RPBE predicts that Co at the Σ27 (115)[1-10] symmetric tilt grain boundary in fcc Cu (areal solute density 1.0 atoms/nm²) (remark: the same calculation in r2SCAN missed its lab check; may depend on the cell's size; the solute's site lies off the boundary plane) has a segregation energy from its most stable site in bulk Cu (negative if bound) (most stable site) of 0.06 eV.